Computed values

HSE06 hybrid DFT run on a Si vacancy near the interface of HfO2/SiO2 on Si0.75Ge0.25(001) strained to Si, 7.3 Å into the Si0.75Ge0.25 from interface 4, the lower (001) face of Si0.75Ge0.25 against SiO2, at a site bonded to 1 Ge + 3 Si (remark: one site in one model; a nearby site is lower; a lower state of another sort isn't counted; includes a wider rearrangement of the stack; not converged with the cell's size; this method missed its lab check) finished: defect level above the Si0.75Ge0.25 VBM for a change of charge from 0 to -1 with atoms frozen in the initial-state geometry = 0.56 eV, E(q = -1, geometry of q = 0) − E(q = -1, relaxed geometry) = 0.27 eV, defect level above the Si0.75Ge0.25 VBM for a change of charge from -1 to 0 with atoms frozen in the initial-state geometry = 0.11 eV, E(q = 0, geometry of q = -1) − E(q = 0, relaxed geometry) = 0.18 eV, 1D configuration coordinate offset ΔQ, charge states 0/-1 = 4.3 amu^½ Å
r2SCAN meta-GGA run on Ge DB (Ge_2Si back-bonded) near SiO2/relaxed Si0.25Ge0.75(001), 0.5 Å into the Si0.25Ge0.75 from interface 2, total charge 0, reaction: Ge• + H2O → Ge-OH + H (remark: one path at one site in one model; the released atom ends up bonded, not free; an end point may not be fully relaxed; not checked against measurements) finished: formation energy of the initial state from the neutral dangling bond and gas-phase H2O = -0.26 eV
r2SCAN meta-GGA run on amorphous ternary oxide containing indium and gallium in a mole ratio of 2 to 1, undefected (remark: such values missed their lab check, which had only other elements; a learned potential made the glass) finished: per-sample mean magnitude of the ¹¹⁵In nuclear quadrupole coupling constant C_Q, averaged across 8 quenched samples = 203 MHz, lower end of the range of mean ¹¹⁵In C_Q magnitudes across 8 quenched samples = 190 MHz, mean absolute C_Q(¹¹⁵In), max. of 8 quenched samples = 217 MHz, 1σ sample-to-sample spread in the mean absolute ¹¹⁵In quadrupolar coupling constant C_Q across 8 quenched samples = 10 MHz
r2SCAN+rVV10 run on self-supporting (101)-cut sheet of tetragonal anatase (I41/amd) TiO2 made up of 6 layers of cations, (2×1) surface supercell, unpassivated, 2 Sm_Ti + 1 V_O per 39 Å², dopants in the central layers (remark: not checked against measurements; the k-mesh can miss a band edge; 4f levels left out) finished: ionization energy (IE) on the side with the higher vacuum energy = 7.71 eV, ionisation energy on the lower-vacuum-level side = 7.38 eV, electron affinity of the surface with the higher vacuum level = 5.01 eV, electron affinity relative to the lower of the film's two vacuum levels = 4.67 eV, theoretical E_gap (counting any surface states) = 2.70 eV
RPBE//rev-vdW-DF2 run on Al(C2H5)Cl2(ads) → Al(C2H5)Cl(ads) + Cl(ads) on Al-terminated NiAl(100) (remark: this method puts whole depositions too far uphill) finished: reaction energy with each species adsorbed separately = -0.03 eV
HISS run on O vacancy near the interface of amorphous HfO2 on single-layer MoS2, 3.0 Å inside amorphous HfO2 from interface 2, site coordinated by 4 Hf, Fermi level at the valence band maximum of single-layer MoS2, relative to O2 molecules (remark: one site in one model; not checked against measurements) finished: ΔEf, charge state +1 = 3.70 eV, ΔEf, charge state 0 = 6.71 eV
transition-state theory on r2SCAN+rVV10 run on LaAlO3 glass, one H2 molecule, in the limiting constriction of one cell, whose centre lies 1.73 Å from the nearest atom of the undistorted network, shortest contact 1.53 Å for H···O (remark: not checked against measurements; a learned potential made the glass; bonds of the glass change; for the intact gas, which may also react with the glass; the gas reacts beyond the saddle; uncertain by an order of magnitude or more; a real film may be far more permeable) finished: log₁₀[P/(mol m⁻¹ s⁻¹ Pa⁻¹)] (that cell, dilute gas, 25 °C) = -38.3, log₁₀[P/(mol m⁻¹ s⁻¹ Pa⁻¹)] (that cell, dilute gas, 200 °C) = -29.2, log₁₀[P/(mol m⁻¹ s⁻¹ Pa⁻¹)] (that cell, dilute gas, 400 °C) = -24.7
LAK on r2SCAN geometries run on amorphous Ga-Zn oxide (Ga:Zn = 1:1), Zn atom (bonded to 4 O at 1.89 to 2.06 Å), defect-free, quenched sample 8 (remark: such values missed their lab check; a learned potential made the glass) finished: ⁶⁷Zn NMR quadrupolar coupling parameter C_Q = 15.8 MHz
r2SCAN meta-GGA run on amorphous oxide with a metal composition of In:Ga:Zn = 3:2:1, O atom (bonded to 1 In and 2 Ga; 3.09 Å from the defect) at an O vacancy holding one H (charge +1; as H on metal; the missing O was bonded to 2 In, 1 Ga and 1 Zn; nearest metals Ga at 1.8 Å, Zn at 2.1 Å, In at 2.2 Å, In at 2.5 Å and In at 3.4 Å) (remark: such values missed their lab check; a learned potential made the glass) finished: nuclear quadrupole coupling constant C_Q of ¹⁷O = 4.10 MHz, EFG asymmetry parameter η = 0.83
LAK run on Si on Ti's site in a stack of amorphous Al2O3 between TiN(001) electrodes with 5.2 more O per nm², 1.0 Å from the electrode's outer plane at interface 1, at a site bonded to 5 N + 1 O, 8.6×10¹³ per cm² (remark: one site in one model; the defect moves or rebonds away from this site; not checked against measurements) finished: formation energy with the Fermi level aligned to that of the electrode, using Si and hcp Ti as reference states = 3.17 eV
ωB97M-V/SMD//B3LYP-D4 run on third transition state in the aqueous cleavage of the Ti-N bond of Ti(OH)3-NHTi(OH)3 (a cluster model of the oxidised surface of a nitride of Ti) by oxalic acid, 3 further explicit waters, etchant at 1 mol/L, a path on which the metal first binds the new group; at this point: Ti-N breaks finished: Wiberg bond index of the Ti–N bond to the leaving group = 0.06, net atomic charge of the titanium centre from intrinsic atomic orbitals = 1.50 e, IAO atomic charge on the departing N atom = -0.85 e
DD-r2SCAN run on zinc-blende InP (space group F-43m), W on In's site, net spin 2 μB at charge +1 and 1 μB at charge 0 (remark: such values missed their lab check) finished: luminescence band width at 0 K for capture of a hole by the defect with charge 0 = 0.11 eV
r2SCAN+rVV10 on rescaled r2SCAN geometries run on tetragonal TiAlN2 (space group No. 141), bound Br–vacancy pair, with the vacancy on the Ti site, (remark: not checked against measurements; the small cell strains the interstitial, raising its energy; the lone vacancy reconstructs, with one Al atom moved from its own site to a site of Ti) finished: log10 of the vacancy concentration per host atom required to trap 50% of the Br at 100 °C = -31.6, log10 of the vacancy concentration per host atom required to trap 50% of the Br at 400 °C = -17.4, log10 of the vacancy concentration per host atom required to trap 50% of the Br at 800 °C = -10.8
r2SCAN meta-GGA run on amorphous oxide with a metal composition of In:Ga:Zn = 10:1:1, O atom (bonded to 3 In and 1 Ga; 3.05 Å from the defect) at an O vacancy holding one H (charge +1; as H on metal; the missing O was bonded to 2 Ga and 1 Zn; nearest metals Ga at 1.8 Å, Zn at 1.9 Å, Ga at 2.8 Å, Ga at 3.2 Å and In at 3.5 Å) (remark: such values missed their lab check; a learned potential made the glass) finished: nuclear quadrupole coupling constant C_Q of ¹⁷O = 3.57 MHz, EFG asymmetry parameter η = 0.47
PBEsol ΔSCF on r2SCAN+rVV10 geometries run on bare GaN(10-10) surface, O atom (bonded to H and C, and to Ga of the surface; donating an H bond to N) of intact adsorbed iPrOH, adsorbed at an areal density of 1.01/nm² (remark: its lab check passed, but had no case like this; at best metastable, as a reacted form is lower) finished: binding energy Eb of the oxygen 1s level with respect to the vacuum level of the surface without adsorbates (calibrated to one measured line) = 537.56 eV
harmonic transition-state theory on RPBE//rev-vdW-DF2 run on surface reaction Ir(cyclo[C(CHCH3)CHCHCHCH])(chd)(ads) → Ir(chd)(ads) + cyclo[C(CHCH3)CHCHCHCH](ads) on Ir(111), chd: 1,3-cyclohexadiene (remark: an adsorbate's ring lies on the surface, and has nearly left its metal) finished: log₁₀ of the forward rate constant kf (s⁻¹) at 200 °C = 11.2, log₁₀ of the forward rate constant kf (s⁻¹) at 300 °C = 11.7, log₁₀ of the forward rate constant kf (s⁻¹) at 400 °C = 12.1